First-principles data

Within r2SCAN on HSE06 geometries, the Be interstitial paired with substitutional Li on the Ga site in wurtzite GaN (space group P6_3mc, hexagonal) (charge +1, spin 1/2, about Cs symmetry, nucleus: Ga with 4 N at 1.94 to 1.95 Å, 4.73 Å from the atom with the most spin, mean of 2 alike) (remark: the isotropic part lacks core polarization; in a test radical the isotropic part was over 25% off the all-electron value) is found to have an isotropic hyperfine parameter a(⁶⁹Ga) of -12.2 MHz and a Ga-69 dipolar hyperfine constant A_dip (A∥ = A_iso + 2A_dip) of 2.23 MHz.
Within DD-PBE0 on HSE06 geometries, substitutional In on the Ga site paired with substitutional Be on the Ga site in β-Ga2O3 (space group C2/m, monoclinic) (charge 0, spin 1/2, on the Ga site with 4 O at a mean 1.84 Å and the Ga site with 6 O at a mean 2.00 Å, about C1 symmetry, nucleus: Ga with 4 O at 1.83 to 1.87 Å, 3.15 Å from the atom with the most spin) (remark: the isotropic part lacks core polarization) is found to have an isotropic hyperfine parameter a(⁶⁹Ga) of -6.77 MHz and a Ga-69 dipolar hyperfine constant A_dip (A∥ = A_iso + 2A_dip) of 0.50 MHz.